When Sr2ZnRhO5 (space group Cmc21) is calculated with r2SCAN meta-GGA, the ⟨V_Bader⟩(Sr) is 15.6 Å³, the ⟨V_Bader⟩(Zn) is 10.4 Å³, the ⟨V_Bader⟩(Rh) is 11.8 Å³ and the ⟨V_Bader⟩(O) is 12.8 Å³.
When the 99Ru Mössbauer spectrum of CrNiRuGa (space group F-43m) is calculated with r2SCAN meta-GGA, the isomer shift (IS) at the Ru site relative to Ru metal is -0.27 mm/s and the Ru quadrupole coupling constant is 0.00 mm/s.